gaseous InMe2(NCO)⁺, doublet, cation of: (isocyanato)dimethylindium by ωB97X-D3(BJ) → Hirshfeld charge q(In) 0.91 e, min. Hirshfeld charge per Me ligand 0.06 e, max. Hirshfeld charge on one Me ligand 0.23 e, Hirshfeld charge on the isocyanato ligand -0.20 e, Hirshfeld spin density on In 0.12, min. Hirshfeld spin on one Me ligand 0.08
Si (silicon), yttrium interstitial defect, charge +2, spin 1/2, about C3v symmetry, nucleus: Si with 4 Si at 2.35 to 2.36 Å, 6.11 Å from the atom with the most spin, mean of 6 alike by DD-PBE0 on HSE06 geometries → spin density integrated over the atom's Voronoi cell 0.007 electrons
reaction CH3OH* → CH3* + OH* on Ru/Si-terminated CsCl-type RuSi(110) by RPBE//rev-vdW-DF2 (remark: not checked against measurements) → energy of reaction with all species adsorbed separately -0.37 eV
sublimation Zr2(NMe2)8(s) → Zr2(NMe2)8(g), molecular solid, C2/c, 2 f.u. per primitive cell, assumed isostructural with the hafnium analogue by PBE0-D4//rev-vdW-DF2 (remark: the same calculation in rev-vdW-DF2 missed its lab check on differences between like compounds) → static energy of sublimation ΔE_sub, phonons and molecular vibrations excluded 112.9 kJ/mol, enthalpy of sublimation at 298 K 109.9 kJ/mol, dispersion component (D4) of the static energy of sublimation 132.4 kJ/mol
pair of neutral Li and Tc atoms in vacuum, lowest-energy state found, zero impact parameter, as a function of c.m. collision energy by scalar-relativistic ωB97M-V (remark: not checked against measurements) → distance of closest approach at 1 eV 1.726 angstrom, distance of closest approach at 3 eV 1.483 angstrom, distance of closest approach at 10 eV 1.184 angstrom, distance of closest approach at 30 eV 0.955 angstrom, distance of closest approach at 100 eV 0.705 angstrom, distance of closest approach at 300 eV 0.4993 angstrom
HfO2/SiO2 on Si(001) (model 2), model's only Hf atom bonded to five O in the amorphous HfO2 in a stack by PBEsol on HSE06 geometries (remark: atoms' shifts narrowly missed their lab check; one small model of the interface; the frozen core made Hf's shifts 21% too large in test molecules) → initial-state Hf 4f core-level shift relative to the mean line inside amorphous HfO2 0.53 eV
a single Al adatom at an A step (with a square microfacet), with Co in every second site of its edge, of Al(111) by RPBE (remark: the same calculation in r2SCAN+rVV10 missed its lab check on metal adatoms; the adatom is metastable, as it's lower once it enters or rearranges the surface; the clean slab's structure differs between functionals; the added element's arrangement is assumed) → atomic adsorption energy at the ascending step edge, relative to the free atom (negative if bound) -2.807 eV
gas-phase dissociation HNEt2⁺ → CH3CHNHCH2CH3 + H⁺, parent molecule: diethylamine by ωB97M-V//ωB97X-D3(BJ) (remark: not checked against measurements) → energy of dissociation at 0 K 9.35 eV
low-density a-InGaZnO4 (ρ = 4.75 g/cm³), Zn atom (bonded to 4 O at 1.90 to 2.10 Å), quenched structure 6, no defects by LAK on r2SCAN geometries (remark: such values missed their lab check; a learned potential made the glass) → ⁶⁷Zn NMR quadrupolar coupling parameter C_Q 28.1 MHz
4-layer stack of H-MoTe2 in AbA CaC AcA CaC stacking, stacking sequence read from the bottom up, capital letters denote anions by rev-vdW-DF2 (remark: not checked against measurements) → van der Waals gap between the facing atomic planes of layers 1 and 2 from the bottom 3.445 angstrom, van der Waals gap between the facing atomic planes of layers 2 and 3 from the bottom 3.409 angstrom, van der Waals gap between the facing atomic planes of layers 3 and 4 from the bottom 3.405 angstrom
amorphous indium gallium oxide with an atomic In:Ga ratio of 3:1, H atom (of a hydroxyl; nearest O at 0.969 and 2.38 Å; its O has Ga at 1.92 Å (which has 4 O), Ga at 2.22 Å (5 O), In at 2.47 Å (4 O)) at interstitial H (charge -1; as a hydroxyl; nearest metals Ga at 2.4 Å, Ga at 2.5 Å, In at 2.7 Å, Ga at 2.8 Å and In at 3.0 Å) by HSE06 on r2SCAN geometries (remark: such values missed their lab check, which had only other elements; a learned potential made the glass; it may ionize in a larger cell; metals trap two of the electrons, and in HSE06 such forms are almost never as stable as charge +1; includes a lasting rearrangement of the glass) → NQCC C_Q for ²H 0.296 MHz, η_Q 0.01
gaseous GeBrI3, name: bromotriiodogermane by ωB97X-D3(BJ) → germanium–bromine distance 2.278 angstrom, center-to-ligand Ge-I separation 2.464 angstrom, bond angle ∠(Br–Ge–I) 109 degrees, iodine–germanium–iodine angle 110 degrees
Ti (titanium) (space group P63/mmc, no. 194), (01-16) slab, unreconstructed (0001) vicinal by r2SCAN+rVV10 on rescaled PBEsol geometries (remark: not checked against measurements; run without spin, though a magnetic state lies lower) → vacuum work function 4.01 eV; vs measured: Ti (phase not stated): work function 4.16 eV (thermal work function, thermionic)
dissociation step *CH2C(C)O → *CH2CO + *C on the (111) facet of Pt by harmonic transition-state theory on r2SCAN+rVV10//rev-vdW-DF2 (remark: the same calculation in rev-vdW-DF2 missed its lab check on barriers) → log10 of the forward rate constant in s⁻¹ at 200 °C 6.6, log10 of the forward rate constant in s⁻¹ at 300 °C 7.7, log10 of the forward rate constant in s⁻¹ at 400 °C 8.5, log10 of the site-normalized backward rate constant in s⁻¹ at unit coverages, 300 °C 2.9
β-silicon nitride (space group P63/m, no. 176), nitrogen vacancies, +1 charged defects on the threefold-axis N site (2c), 1×10^20 per cm³, phonon scattering by free carriers not included by r2SCAN + T-matrix and Boltzmann transport (remark: this method missed its lab check on dopants that give free carriers; the defect's scattering is probably a little low; this method makes the pure crystal's conductivity far too high; a lower structure may have been missed; this charge state may not be the stable one) → avg. phonon-defect relaxation rate 1/τ_def (f = 2 THz) 0.88 ns⁻¹, avg. phonon-defect relaxation rate 1/τ_def (f = 3 THz) 7.5 ns⁻¹, avg. phonon-defect relaxation rate 1/τ_def (f = 4 THz) 72 ns⁻¹, avg. phonon-defect relaxation rate 1/τ_def (f = 6 THz) 130 ns⁻¹, avg. phonon-defect relaxation rate 1/τ_def (f = 8 THz) 110 ns⁻¹, avg. phonon-defect relaxation rate 1/τ_def (f = 12 THz) 110 ns⁻¹
RuO4 adsorbed on the hydroxylated bixbyite Y2O3 (111) surface (3.1 bridging OH nm⁻²), not dissociated, surface concentration 0.52E14 cm-2 by r2SCAN+rVV10 (remark: the gap nearly closes, so it's sensitive to the cell and method) → minimum O-Y distance between adsorbate O and surface Y 2.41 angstrom, minimum Ru-O distance between adsorbate Ru and surface O 2.09 angstrom, O-H(surf)···O hydrogen bond length (shortest, H···O) 2.18 angstrom, largest Δr(Ru–O) upon adsorption 0.069 angstrom
LiNi2P2 (space group I4/mmm), r2SCAN structure by r2SCAN + Boltzmann transport with a constant mean free path (remark: not checked against measurements) → transverse Lorentz-force magnetoresistance Δρ/ρ (mean over three axes, B × MFP = 100 T nm) 1.1 %, transverse Lorentz-force magnetoresistance Δρ/ρ (mean over three axes, B × MFP = 1000 T nm) 31 %, orbital magnetoresistance with field parallel to current (average of three axes, B times mean free path = 100 T nm) 0.55 %, orbital magnetoresistance with field parallel to current (average of three axes, B times mean free path = 1000 T nm) 16 %
dissociation step *SiClCH3 → *CH3 + *SiCl on the (0001) facet of Co by harmonic transition-state theory on rev-vdW-DF2 (remark: this method missed its lab check on barriers) → log10 of the forward rate constant in s⁻¹ at 200 °C 3.8, log10 of the forward rate constant in s⁻¹ at 300 °C 5.3, log10 of the forward rate constant in s⁻¹ at 400 °C 6.3, log10 of the site-normalized backward rate constant in s⁻¹ at unit coverages, 300 °C 6.1
amorphous Ga-Zn oxide (Ga:Zn = 2:1), Zn atom (neighbours O at 1.93, 1.95 and 2.04 Å; H at 1.92 Å; nearest metal Zn at 2.95 Å; 1.92 Å from the defect) at an O vacancy holding one H (charge 0; as H on metal; the missing O was bonded to 2 Ga and 1 Zn; nearest metals Zn at 1.9 Å, Ga at 2.0 Å, Ga at 2.5 Å, Ga at 2.7 Å and Ga at 3.2 Å) by HSE06 on r2SCAN geometries (remark: a learned potential made the glass; this form is never the stable one in HSE06) → s-channel spin population in the atom's projector augmented-wave sphere 0.005 electrons, p-projected spin density integrated over the atomic PAW sphere 0.006 electrons, d-orbital spin population in the atom's PAW sphere 0.005 electrons
gaseous InMe(tBu), name: (tert-butyl)(methyl)indium by binary-encounter-Bethe (BEB) theory on Hartree-Fock orbitals with an ωB97M-V threshold (remark: not checked against measurements) → Maxwellian EII rate coefficient at kT_e = 2 eV 1.2e-15 m³/s, Maxwellian EII rate coefficient at kT_e = 3 eV 6.1e-15 m³/s, Maxwellian EII rate coefficient at kT_e = 5 eV 3e-14 m³/s, Maxwellian EII rate coefficient at kT_e = 10 eV 1.4e-13 m³/s
bare Ru(0001) versus amorphous Al2O3 with 7.2 OH per nm², initial uptake of bis(ethylcyclopentadienyl)ruthenium after the inhibitor aniline (100 Pa; a layer with a one-molecule gap in each cell wherever it stays), precursor at 10 Pa by transition-state theory on r2SCAN+rVV10 (no better than guessing on published processes) (remark: this method missed its lab check on sticking probabilities; first steps on ideal surfaces, not a film's selectivity; one patch of a glass that a learned potential made; the slab has a lower form; this approach missed its lab check on selectivity; uptake on Ru(0001) may be too high) → orders of magnitude by which uptake on Ru(0001) is faster than on Al2O3 at 150 °C 17.6
Au(H2O)2+ + C3H4N2 = Au(C3H4N2)(H2O)+ + H2O (aqueous), ligand, in any protonation state: pyrazole by r2SCAN-D4/SMD//B3LYP-D4 with no outer waters (remark: the same calculation in ωB97M-V/SMD missed its lab check; the method's mean absolute error on like measurements is 8.8 log units) → log K for binding at 25 °C 12.4
the reaction Ru(dmpd)2* + H* → Ru(dmpd)* + Hdmpd* on Ru(10-15), Hdmpd: 2,4-dimethyl-1,3-pentadiene, dmpd: 2,4-dimethylpentadienyl by harmonic transition-state theory on rev-vdW-DF2 (remark: this method missed its lab check on barriers; only an estimate, as no saddle converged) → log10 of the forward rate constant in site⁻¹ s⁻¹ at 200 °C and unit coverages -4.0, log10 of the forward rate constant in site⁻¹ s⁻¹ at 300 °C and unit coverages -0.9, log10 of the forward rate constant in site⁻¹ s⁻¹ at 400 °C and unit coverages 1.3, log10 of the site-normalized backward rate constant in s⁻¹ at unit coverages, 300 °C -14.3
carbon incorporated interstitially at a Σ = 5 symmetric tilt boundary ((210) boundary plane, [001] rotation axis) in NiAl with the CsCl structure, solute coverage 5.45 atoms/nm² by LAK + Landauer transport (remark: the same calculation in r2SCAN missed its lab check on pure metals' clean boundaries; the solute changed the boundary's structure; may not be converged) → impurity-induced excess boundary resistance (resistance × area) 0.125 fΩ m², specific resistance 0.977 fΩ m², mean electron reflection probability 49.8 %, areal Landauer conductance 0.5095 ×10¹⁵ S/m²